At the GGA-PBE level, a two-dimensional crystal of molybdenum ditelluride (uniaxial strain of +6% parallel to the shortest primitive vector, no Poisson relaxation) shows a work function of 4.78 eV.

At the r²SCAN level, a two-dimensional crystal of S$_{2}$Se$_{2}$SnZr shows a work function of 6.19 eV.

At the GGA-PBE level, a two-dimensional crystal of AsClFe$_{2}$ (uniaxial strain ε$_{xx}$ = +0.8%, x ∥ shortest lattice vector) (remark: doubtful) shows a work function of 5.10 eV.

At the GGA-PBE level, a two-dimensional crystal of niobium diselenide shows a work function of 5.53 eV.